Calculated properties

interstitial hydrogen in amorphous aluminum tin zinc oxide (Al:Sn:Zn = 1:2:4), mean of the values at the individual sites by DFT-HSE06 (remark: a learned potential made the glass; not checked against measurements; leaves out levels buried in the valence band, so may be too shallow; some of its traps are shallow in r2SCAN, and may ionise in a larger cell) => EKS − E_CBM of the filled defect level, charge -1, hydroxyl plus two trapped electrons -1.33 eV
an O vacancy holding one H in amorphous In-W oxide (In:W = 5:1), mean over sites by DFT-r2SCAN (remark: a learned potential made the glass; not checked against measurements; leaves out levels buried in the valence band, so may be too shallow; some of its traps are shallow in r2SCAN, and may ionise in a larger cell) => filled KS defect level referenced to the conduction-band minimum, charge -1 -0.66 eV
vacant O site in amorphous In–Hf–Zn oxide (In:Hf:Zn = 3:1:2), mean of the values at the individual sites by DFT-HSE06 (remark: a learned potential made the glass; probably too shallow; leaves out levels buried in the valence band, so may be too shallow; some of its traps are shallow in r2SCAN, and may ionise in a larger cell) => filled KS defect level referenced to the conduction-band minimum, charge 0 -1.36 eV
interstitial H in non-crystalline Sn-Zn oxide of metal ratio Sn:Zn = 1:2, mean of the values at the individual sites by DFT-r2SCAN (remark: a learned potential made the glass; not checked against measurements; leaves out levels buried in the valence band, so may be too shallow; some of its traps are shallow in r2SCAN, and may ionise in a larger cell) => EKS − E_CBM of the filled defect level, charge -1, hydroxyl plus two trapped electrons -0.32 eV
oxygen vacancy in amorphous indium–scandium oxide (In:Sc atomic ratio 5:1), mean of the values at the individual sites by HSE06 (relaxed in HSE06) (remark: a learned potential made the glass; probably too shallow; leaves out levels buried in the valence band, so may be too shallow) => filled KS defect level referenced to the conduction-band minimum, charge 0 -1.24 eV
oxygen vacancy in amorphous tin–zinc oxide (Sn:Zn atomic ratio 1:1), mean of the values at the individual sites by DD-PBE0 (remark: a learned potential made the glass; leaves out levels buried in the valence band, so may be too shallow; some of its traps are shallow in r2SCAN, and may ionise in a larger cell) => filled KS defect level referenced to the conduction-band minimum, charge 0 -2.04 eV
O vacancy occupied by a single H atom in amorphous In-Sn-Zn-O (In:Sn:Zn = 4:1:1), mean of the values at the individual sites by DD-PBE0 (remark: a learned potential made the glass; not checked against measurements; leaves out levels buried in the valence band, so may be too shallow; some of its traps are shallow in r2SCAN, and may ionise in a larger cell) => filled KS defect level referenced to the conduction-band minimum, charge -1 -1.14 eV